With LDA+U, we obtain for the (100) surface plane of In₂MnTeO₈ (space group Cmmm) (film 9.9 angstroms in thickness) (remark: doubtful: it includes the strain energy of another functional's geometry) a surface formation energy of 1.85 J/m^2.

Calculations on RuOsTe₄ (space group P2/m) with PET-OMAD-S (machine-learned potential) yield an atomic volume of 22.9 Å³ per atom.

Calculations on Cd substituting for Zn in CuZnAs (space group F-43m) (1 in 8) with HSE03 yield a density of states within about 0.4 eV of the Fermi energy of 0.201 states/eV per atom.

With r²SCAN, we obtain for the Mg_V (q = 0) defect in MgVRu₂ (space group P4/mmm) (simulation box of 32 atoms) a density of states within about 0.4 eV of the Fermi energy of 0.771 states/eV per atom.

With r²SCAN, we obtain for the Au_Pt defect in V₆PtIn (space group Pm-3) (1 in every 4 substituted) a lattice parameter along the a axis of 4.865 Å, an average bond length at the dopant site (12 nearest neighbors) of 2.729 Å and an atomic volume change ΔΩ/Ω_0 of 0.495 %.

With SG4, we obtain for the (001) surface plane of IrPTe (space group P2₁3) (film 6.0 angstroms in thickness) an E_vac − E_CBM of 4.37 eV.

Calculations on the W_Mo defect in Y₂Mo₂O₇ pyrochlore (1 in every 8 substituted) with HSE12s yield a total magnetic moment per cell of 16 μ_B and a maximum spin magnetic moment on a single atom of 1.764 μ_B.

With PET-OMat-S (machine-learned potential), we obtain for Cs₄KH₅ (space group R-3m) a frequency of the lowest Γ-point optical mode (negative values denote imaginary frequencies) of 24.09 cm⁻¹.